Simulation summary

Calculations on N on Si's site near the interface of pseudomorphic Si0.75Ge0.25 on Si(001) (2.4 Å into the Si0.75Ge0.25 from interface 1, at a site bonded to 4 Si) with HSE (remark: one site in one model; shallow levels aren't counted) yield a stable defect charge at E_F − E_V = 0, with E_V that of Si0.75Ge0.25 of 1 e and a thermodynamically stable charge state at E_F = E_CBM in Si0.75Ge0.25 of -1 e.

Calculations on a Si dangling bond (backed by two Si and one Ge, a centre of the Pb family) with B in place of the Si near the interface of SiO2 on fully strained Si0.75Ge0.25(001) (a_∥ = a_Si) (at a depth of 0.9 Å in the Si0.75Ge0.25 from interface 1) with HSE (remark: one site in one model; shallow levels aren't counted) yield a stable defect charge at E_F − E_V = 0, with E_V that of Si0.75Ge0.25 of 0.00 e and a thermodynamically stable charge state at E_F = E_CBM in Si0.75Ge0.25 of -1 e.